We ran r²SCAN on r²SCAN+rVV10 geometries on a proton sitting on O at a 180° domain wall on (110) of tetragonal PbTiO3 (biaxially clamped to SrTiO3 along a and b, defect charge state +1, located at (0.5, 0.5, 0) of the paraelectric parent cell, periodic wall area 91 Å² per defect) (remark: not checked against measurements; uncorrected for its images' field, which can attract the wall) and found that its E_a for the wall step through the defect, easier direction is 0.050 eV, its domain-wall step barrier through the defect, harder direction is 0.052 eV, its overall DW propagation barrier across the defect site (easier direction) is 0.531 eV and its E_a for domain-wall motion past the defect (overall, hard direction) is 0.532 eV.
We ran HSE06 on r²SCAN+rVV10 geometries on Gd in place of Al at the 180° domain wall on (10-10) in wurtzite AlN (the zigzag inversion boundary IDB*, charge 0, one defect per 185 Å² of wall, wall moving held flat) (remark: not checked against measurements) and found that its E_a for the wall step through the defect, easier direction is 5.893 eV, its domain-wall step barrier through the defect, harder direction is 6.043 eV, its overall DW propagation barrier across the defect site (easier direction) is 5.995 eV, its E_a for domain-wall motion past the defect (overall, hard direction) is 6.043 eV and its DW migration barrier, defect-free, same wall area is 5.947 eV.